DFT results

| formula | case | functional | remark | mean bond length of OH bound to 2 cations (at the face with the lower vacuum level) [Å] | mean Bader charge of OH bound to 2 cations (at the face with the lower vacuum level) [e] | mean Bader charge of H2O bound to no cations (at the face with the lower vacuum level) [e] | mean bond length of H2O bound to 1 cation (at the face with the lower vacuum level) [Å] | mean Bader charge of H2O bound to 1 cation (at the face with the lower vacuum level) [e] |
|---|---|---|---|---|---|---|---|---|
| a free-standing (111) film of 5 cation layers cut from monoclinic (P21/c) Hf0.5Zr0.5O2 | Hf and Zr in alternate planes, with 5 H2O taken up on each face per 49 Å² cell | r2SCAN+rVV10 | not checked against measurements; some molecules are loosely bound and turn easily; sensitive to the arrangement of H | 2.13 | -0.68 | -0.02 | 2.32 | 0.01 |